DFT results

compound  symmetry  case  method  DOS within ~0.4 eV of EF [states/eV per atom]  spin polarization P close to the Fermi level [%]  maximum local spin moment [Bohr magnetons]  energy difference ΔE with respect to the unstrained lattice [meV/atom]  mean in-plane normal stress in the tension-positive convention [GPa]
AgCr4MnSe8  F-43m  -1.6% biaxial strain in the (001) plane  PBEsol  0.270  86.15  3.973  2.891  -1.353